First-principles data

Q: What does DFT-r2SCAN give for Si-site S impurity at the 90-degree Shockley partial dislocation in Si (Fd-3m, No. 227) (Burgers vector 1/6⟨112⟩, line along ⟨110⟩, glide plane (111), core structure: glide set, with the double-period reconstruction, one defect per 15.4 Å of line) (remark: not checked against measurements)?
A: The ε(+2/+1) − E_VBM in the bulk is 0.23 eV and the ε(+1/0) − E_VBM in the bulk is 0.58 eV.

Task: estimate the DFT-r2SCAN result for Co on C's site at the 90° Shockley partial in C (Fd-3m) (Burgers vector 1/6⟨112⟩, line along ⟨110⟩, glide plane (111), core structure: glide set, with the double-period reconstruction, one defect per 10.1 Å of line) (remark: not checked against measurements).
Answer: charge transition level ε(+1/0) at the dislocation core, relative to the bulk VBM 0.64 eV, charge transition level ε(0/-1) at the dislocation core, relative to the bulk VBM 2.21 eV, charge transition level ε(-1/-2) at the dislocation core, relative to the bulk VBM 2.55 eV, ε(+1/0) − E_VBM in the bulk 1.60 eV, ε(0/-1) − E_VBM in the bulk 2.96 eV and ε(-1/-2) − E_VBM in the bulk 4.20 eV